Simulation summary

Within r2SCAN+rVV10, ZrO₂, polar orthorhombic phase (Pca21) ((001)-oriented layer strained biaxially by -3%, whole-crystal polarization flip where former spacer layers turn polar and former polar layers turn into spacers) (remark: not checked against measurements) is found to have a ΔE_sw (switching barrier) of 49.2 meV per formula unit and a half the switched polarization along c of 64.3 μC cm⁻².
La,Gd-codoped polar orthorhombic (Pca2_1) HfO₂ with La on 3.12% and Gd on 3.12% of the cation sites and compensating vacancies on 1.56% of the O sites (stress-free, one Hf₃₀LaGdO₆₃ SQS, most favourable unconstrained ferroelectric reversal path identified in a cell of 32 f.u.) was studied in r2SCAN+rVV10 (remark: not checked against measurements), where its ΔE_sw (switching barrier) equals 45.3 meV per formula unit.
Within HSE06 on r2SCAN+rVV10 geometries, polar orthorhombic (Pca21) Hf0.5Zr0.5O2 with Ti on 6.25% of the cation sites ((111) film at +3% biaxial strain, one quasi-random Hf15Zr15Ti2O64 cell, uniform polarization reversal through the tetragonal structure) (remark: not checked against measurements) is found to have a ΔE_sw (switching barrier) of 31.2 meV per formula unit.
Ce-substituted Pca2₁ ZrO₂, 6.25% of cation sites ((111) thin film, in-plane biaxial strain +2%, one Zr₃₀Ce₂O₆₄ quasirandom supercell, homogeneous ferroelectric switching along the Pbcm path in which O²⁻ penetrates the cation planes) was studied in DFT (r2SCAN) (remark: not checked against measurements), where its ΔE_sw (switching barrier) equals 158.1 meV per formula unit, its reaction energy of polarization switching, E_final − E_initial, without dopant rearrangement equals -5.6 meV per formula unit and its half the switched polarization along c equals 74.4 μC cm⁻².
Ce-substituted Pca2₁ Hf₀.₅Zr₀.₅O₂, 6.25% of cation sites ((111) film with ε_xx = ε_yy = -1% in the film plane, one Hf₁₅Zr₁₅Ce₂O₆₄ SQS supercell, all polar units switched together via the tetragonal phase) was studied in DFT (PBEsol) (remark: not checked against measurements), where its ΔE_sw (switching barrier) equals 49.7 meV per formula unit, its reaction energy of polarization switching, E_final − E_initial, without dopant rearrangement equals 5.9 meV per formula unit and its half the switched polarization along c equals 53.8 μC cm⁻².
orthorhombic Pca21 ZrO₂ in which Y atoms clustered next to one another take 12.5% of the metal sites and 3.12% of the O atoms are removed to balance the charge (lowest unconstrained ferroelectric switching pathway identified for 32 f.u., Zr₂₈Y₄O₆₂ supercell, zero external stress) was studied in DFT (LDA) (remark: not checked against measurements; the polar phase is strongly distorted), where its ΔE_sw (switching barrier) equals 48.5 meV per formula unit.
calcium-doped HfO₂ in the polar Pca2_1 phase, Ca on 3.12% of cation sites with compensating V_O on 1.56% of O sites ((111) layer under equibiaxial strain of +2%, one Hf₃₁CaO₆₃ special quasi-random cell, domain-wall-free switching with interchange of spacer and polar sublayers) was studied in DFT (PBEsol) (remark: not checked against measurements; another path to the same state is lower), where its ΔE_sw (switching barrier) equals 65.6 meV per formula unit.
Within DFT (PBEsol), Si-substituted Pca2₁ ZrO₂, 6.25% of cation sites ((001) thin film, in-plane biaxial strain -3%, one Zr₃₀Si₂O₆₄ quasirandom supercell, homogeneous ferroelectric switching along the Pbcm path in which O²⁻ penetrates the cation planes) (remark: not checked against measurements) is found to have a ΔE_sw (switching barrier) of 118.2 meV per formula unit, a reaction energy of polarization switching, E_final − E_initial, without dopant rearrangement of 0.4 meV per formula unit and a half the switched polarization along c of 70.7 μC cm⁻².
La,Ge-codoped polar orthorhombic (Pca2_1) ZrO₂ with La on 6.25% and Ge on 3.12% of the cation sites and compensating vacancies on 1.56% of the O sites (stress-free, one Zr₂₉La₂GeO₆₃ SQS, most favourable unconstrained ferroelectric reversal path identified in a cell of 32 f.u.) was studied in HSE06 on r2SCAN+rVV10 geometries (remark: not checked against measurements; its saddle is one of uniform reversal), where its ΔE_sw (switching barrier) equals 20.6 meV per formula unit.
Within DFT (LDA), Ce-substituted Pca2₁ HfO₂, 6.25% of cation sites ((001) thin film, in-plane biaxial strain 0%, one Hf₃₀Ce₂O₆₄ quasirandom supercell, homogeneous ferroelectric switching along the Pbcm path in which O²⁻ penetrates the cation planes) (remark: not checked against measurements) is found to have a ΔE_sw (switching barrier) of 163.4 meV per formula unit, a reaction energy of polarization switching, E_final − E_initial, without dopant rearrangement of -0.2 meV per formula unit and a half the switched polarization along c of 69.2 μC cm⁻².
Within DFT (r2SCAN), La,Nb-codoped polar orthorhombic ZrO₂ (Pca2₁) with 6.25% La and 6.25% Nb on the cation sites (unstressed, a single quasi-random Zr₂₈La₂Nb₂O₆₄ supercell, uniform P reversal in which polar and spacer layers trade places) (remark: not checked against measurements) is found to have a ΔE_sw (switching barrier) of 23.9 meV per formula unit, a reaction energy of polarization switching, E_final − E_initial, without dopant rearrangement of -2.8 meV per formula unit and a half the switched polarization along c of 49.2 μC cm⁻².
aluminum-doped HfO₂ in the polar Pca2_1 phase, Al on 6.25% of cation sites with compensating V_O on 1.56% of O sites ((001) thin film, in-plane biaxial strain -1%, one Hf₃₀Al₂O₆₃ quasirandom supercell, homogeneous ferroelectric switching along the Pbcm path in which O²⁻ penetrates the cation planes) was studied in HSE06 on r2SCAN+rVV10 geometries (remark: not checked against measurements), where its ΔE_sw (switching barrier) equals 173.1 meV per formula unit.
Within DFT (LDA), wurtzite GaN containing 8.33 at.% gadolinium relative to total cations (-1% biaxially strained (0001) film, disorder represented by a single Ga₄₄Gd₄N₄₈ SQS, concerted polarization flip through the flat-layered hexagonal structure) (remark: not checked against measurements) is found to have a ΔE_sw (switching barrier) of 558.2 meV per formula unit and a reaction energy of polarization switching, E_final − E_initial, without dopant rearrangement of 0.4 meV per formula unit.
Within DFT (LDA), wurtzite GaN containing 16.7 at.% gadolinium relative to total cations ((0001) film, -2% biaxial strain, one Ga₄₀Gd₈N₄₈ SQS, lowest-barrier unconstrained switching path found, 48 f.u.) (remark: not checked against measurements) is found to have a ΔE_sw (switching barrier) of 97.4 meV per formula unit.
Within DFT (r2SCAN), Ca/Hf co-substituted wurtzite AlN with cation-site fractions of 12.5% Ca and 12.5% Hf (stress-free, one Al₃₆Ca₆Hf₆N₄₈ SQS, most favourable unconstrained ferroelectric reversal path identified in a cell of 48 f.u.) (remark: not checked against measurements) is found to have a ΔE_sw (switching barrier) of 59.3 meV per formula unit.
Within HSE06 on r2SCAN+rVV10 geometries, wurtzite AlN with Mg on 4.17% of the cation sites and V on 2.08% of the cation sites (stress-free, one quasi-random Al45Mg2VN48 cell, lowest unconstrained path found for polarization reversal in 48 formula units) (remark: not checked against measurements) is found to have a ΔE_sw (switching barrier) of 84.8 meV per formula unit.